| compound | symmetry | functional | result |
|---|---|---|---|
| SrNbF6 | R-3m | r²SCAN | effective valence band density of states (300 K) 2.6e+21 cm⁻³ |
| Rb3Ti2Cl9 | Cmc21 | r2SCAN+U+rVV10 | effective valence band density of states (300 K) 3.7e+20 cm⁻³; splitting between the top valence band and the next same-spin band 0.00 eV; energy spacing ΔE between the α- and β-spin valence-band tops 1.79 eV |
| UTiF7 | P2_1 | r2SCAN+U | effective valence band density of states (300 K) 9.4e+20 cm⁻³; splitting between the top valence band and the next same-spin band 0.00 eV |
| Cs3ReCl2F6 | C2/m | r²SCAN | effective valence band density of states (300 K) 9.6e+20 cm⁻³; splitting between the top valence band and the next same-spin band 0.00 eV; energy spacing ΔE between the α- and β-spin valence-band tops 1.00 eV |
| Cs4AmO4 | C2/m | r²SCAN | effective valence band density of states (300 K) 1.6e+20 cm⁻³; splitting between the top valence band and the next same-spin band 0.80 eV; energy spacing ΔE between the α- and β-spin valence-band tops 1.84 eV |
| CuCo2O4 | I41/amd | r2SCAN+U | effective valence band density of states (300 K) 6e+20 cm⁻³; splitting between the top valence band and the next same-spin band 0.00 eV; energy spacing ΔE between the α- and β-spin valence-band tops 0.29 eV |
| Tl2CoMnCl6 | P-1 | r2SCAN+U | effective valence band density of states (300 K) 5.4e+20 cm⁻³; splitting between the top valence band and the next same-spin band 0.00 eV; energy spacing ΔE between the α- and β-spin valence-band tops 0.20 eV |
| K3ReCl2F6 | C2/m | r²SCAN | effective valence band density of states (300 K) 1.3e+21 cm⁻³; splitting between the top valence band and the next same-spin band 0.00 eV; energy spacing ΔE between the α- and β-spin valence-band tops 1.11 eV |
| GdPtSbO6 | P312 | r²SCAN | effective valence band density of states (300 K) 4e+20 cm⁻³; splitting between the top valence band and the next same-spin band 0.15 eV; energy spacing ΔE between the α- and β-spin valence-band tops 0.04 eV |
| Ba2Cu2Te4O11Br2 | P-1 | r²SCAN | effective valence band density of states (300 K) 1.1e+20 cm⁻³; splitting between the top valence band and the next same-spin band 0.15 eV; energy spacing ΔE between the α- and β-spin valence-band tops 0.00 eV |
| Sr5Ca3Mn7TiO24 | Cm | r2SCAN+U | effective valence band density of states (300 K) 9.7e+19 cm⁻³; splitting between the top valence band and the next same-spin band 0.02 eV; energy spacing ΔE between the α- and β-spin valence-band tops 0.05 eV |
| Co2PaUO8 | I-4m2 | r2SCAN+U | effective valence band density of states (300 K) 6.8e+19 cm⁻³; splitting between the top valence band and the next same-spin band 0.44 eV; energy spacing ΔE between the α- and β-spin valence-band tops 0.19 eV |
| Sr2MnSbO6 | I4/m | r2SCAN+U | effective valence band density of states (300 K) 1.4e+19 cm⁻³; splitting between the top valence band and the next same-spin band 1.05 eV; energy spacing ΔE between the α- and β-spin valence-band tops 1.21 eV |
| Pa3TeBr7 | P3m1 | r2SCAN+rVV10 | effective valence band density of states (300 K) 9.5e+20 cm⁻³; splitting between the top valence band and the next same-spin band 0.00 eV; energy spacing ΔE between the α- and β-spin valence-band tops 1.69 eV |
| Mn(H2SO4)2(HSO4)2 | P2_1/c | r2SCAN+U+rVV10 | effective valence band density of states (300 K) 4.3e+20 cm⁻³; splitting between the top valence band and the next same-spin band 0.00 eV; energy spacing ΔE between the α- and β-spin valence-band tops 1.38 eV |
| BaPu(BO3)2 | R-3 | r²SCAN | effective valence band density of states (300 K) 4.4e+20 cm⁻³; splitting between the top valence band and the next same-spin band 0.18 eV; energy spacing ΔE between the α- and β-spin valence-band tops 1.16 eV |